Calculated properties

Crystal, Symmetry, Case, Method, Remark, Result
orthorhombic GaIn₂As₃(110) surface, "C222₁, No. 20", film 11.3 angstroms in thickness, r2SCAN, -, E_vac − E_VBM 4.83 eV
rhombohedral ordered Ga₀.₈Al₀.₂P₀.₆As₀.₄(112̄0) surface, "R3m, No. 160", film 5.9 angstroms in thickness, r2SCAN+SOC, -, calculated electronic band gap 0.67 eV
tetragonal Zn₃La₂Ba, "P4/mmm, No. 123", "neutral Zn antisite on the La site, 24-atom host supercell, chemical potentials taken from the elemental phases", WC, doubtful: it includes the strain energy of another functional's geometry, E_f 1.68 eV
orthorhombic InAu₁₂Sb₃, "Fmm2, No. 42", -, PET-OMat-S (machine-learned potential), doubtful: it relaxed to a cell whose proportions differ from the given one's by over 8%, largest normal-mode wavenumber at the simulation cell's Brillouin-zone center 124.9 cm-1; excess enthalpy over a mechanical mixture of Pmmn Au₃In and Pmmn Au₃Sb 1.521 meV/atom
Mo2VSe6, Cm, "neutral Mo vacancy (site 2 of 2), 27-atom cell, from the pure elements", MACE-MPA-0 (machine-learned potential), doubtful: it includes the strain energy of another functional's geometry, E_f 3.62 eV
trigonal TiHfN, "P3m1, No. 156", -, r2SCAN+SOC, -, density of states within about 0.2 eV of the Fermi energy 0.841 states/eV per atom; Fermi velocity averaged over the Fermi surface 2.596 10⁵ m/s
BaCaGe, Pnma, -, r2SCAN, -, cell volume per atom 33.4 Å^3/atom
monoclinic ScY₅As₃Te₃, "Cm, No. 8", -, r2SCAN, -, cell volume per atom 26.4 Å^3/atom